r2SCAN+rVV10 gives the band of the Si-O stretch of OH bonded to Hf and Si (one mode per cell) at the reacting site before the step O-Hf(NEtMe)(OH)2* + H2O → O-Hf(OH)3* + HNEtMe (earlier: Hf(NEtMe)4 binds at O-H and loses NEtMe as HNEtMe, then H2O replaces the grafted group's NEtMe with OH, releasing HNEtMe (twice)) on α-cristobalite SiO2(101) surface with 4.9 single silanol groups per nm² (1.6 nm² cell) (remark: not checked against measurements) an infrared intensity I⊥ (per cell, field perpendicular to the surface plane) of 77 km/mol.